Simulation summary

AlB2-type CaGa2 (P6/mmm)
functional: DFT-r2SCAN
mean Bader basin volume V_Bader of Ca: 15.1 Å³
mean Bader basin volume V_Bader of Ga: 26.7 Å³

MnNb4C2S4 (P2/m)
functional: DFT-r2SCAN
mean Bader basin volume V_Bader of Mn: 10.7 Å³
mean Bader basin volume V_Bader of Nb: 11.8 Å³
mean Bader basin volume V_Bader of C: 12.0 Å³
mean Bader basin volume V_Bader of S: 22.0 Å³

Ba3FeO5 (Pnma, orthorhombic)
functional: r²SCAN+U
mean Bader basin volume V_Bader of Ba: 23.7 Å³
mean Bader basin volume V_Bader of Fe: 8.4 Å³
mean Bader basin volume V_Bader of O: 15.7 Å³

Na2BaCuF8 (P-1)
functional: DFT-r2SCAN
mean Bader basin volume V_Bader of Na: 7.9 Å³
mean Bader basin volume V_Bader of Ba: 22.8 Å³
mean Bader basin volume V_Bader of Cu: 7.0 Å³
mean Bader basin volume V_Bader of F: 13.7 Å³

ZrTa2Nb3 (P4/mmm)
functional: DFT-r2SCAN
mean Bader basin volume V_Bader of Zr: 17.4 Å³
mean Bader basin volume V_Bader of Ta: 19.1 Å³
mean Bader basin volume V_Bader of Nb: 19.1 Å³

Ba3LaIrO6 (R-3c, rhombohedral)
functional: DFT-r2SCAN
mean Bader basin volume V_Bader of Ba: 23.2 Å³
mean Bader basin volume V_Bader of La: 19.1 Å³
mean Bader basin volume V_Bader of Ir: 13.3 Å³
mean Bader basin volume V_Bader of O: 13.8 Å³

PtInSn (F-43m, cubic)
functional: DFT-r2SCAN
mean Bader basin volume V_Bader of Pt: 25.2 Å³
mean Bader basin volume V_Bader of In: 19.3 Å³
mean Bader basin volume V_Bader of Sn: 21.9 Å³

Zr6AlN (R-3, rhombohedral)
functional: DFT-r2SCAN
mean Bader basin volume V_Bader of Zr: 20.4 Å³
mean Bader basin volume V_Bader of Al: 25.6 Å³
mean Bader basin volume V_Bader of N: 12.3 Å³

Hf2CoRu5B2 (P4/mbm, tetragonal)
functional: DFT-r2SCAN
mean Bader basin volume V_Bader of Hf: 12.0 Å³
mean Bader basin volume V_Bader of Co: 11.4 Å³
mean Bader basin volume V_Bader of Ru: 15.9 Å³
mean Bader basin volume V_Bader of B: 7.6 Å³

K2ScUSe4 (P2/m, monoclinic)
functional: r²SCAN+rVV10
mean Bader basin volume V_Bader of K: 21.2 Å³
mean Bader basin volume V_Bader of Sc: 11.5 Å³
mean Bader basin volume V_Bader of U: 22.2 Å³
mean Bader basin volume V_Bader of Se: 37.0 Å³

Sc4NS (C2/m, monoclinic)
functional: DFT-r2SCAN
mean Bader basin volume V_Bader of Sc: 17.4 Å³
mean Bader basin volume V_Bader of N: 15.8 Å³
mean Bader basin volume V_Bader of S: 25.2 Å³

ScRu2Si (P4/mmm, tetragonal)
functional: DFT-r2SCAN
mean Bader basin volume V_Bader of Sc: 8.8 Å³
mean Bader basin volume V_Bader of Ru: 17.2 Å³
mean Bader basin volume V_Bader of Si: 12.9 Å³

In12GeBi3 (P4/mmm, tetragonal)
functional: DFT-r2SCAN
mean Bader basin volume V_Bader of In: 26.0 Å³
mean Bader basin volume V_Bader of Ge: 25.2 Å³
mean Bader basin volume V_Bader of Bi: 32.7 Å³

BiHfNbO6 (P4_2nm, tetragonal)
functional: DFT-r2SCAN
mean Bader basin volume V_Bader of Bi: 17.2 Å³
mean Bader basin volume V_Bader of Hf: 10.3 Å³
mean Bader basin volume V_Bader of Nb: 9.2 Å³
mean Bader basin volume V_Bader of O: 14.1 Å³

C4H18Cl2CuN10O2 (P-1, triclinic)
functional: r²SCAN+rVV10
mean Bader basin volume V_Bader of Cu: 11.6 Å³
mean Bader basin volume V_Bader of C: 4.4 Å³
mean Bader basin volume V_Bader of O: 19.3 Å³
mean Bader basin volume V_Bader of N: 14.6 Å³
mean Bader basin volume V_Bader of H: 3.0 Å³
mean Bader basin volume V_Bader of Cl: 33.5 Å³

Sr3Ag2In (P4/mmm, tetragonal)
functional: DFT-r2SCAN
mean Bader basin volume V_Bader of Sr: 21.6 Å³
mean Bader basin volume V_Bader of Ag: 37.9 Å³
mean Bader basin volume V_Bader of In: 44.4 Å³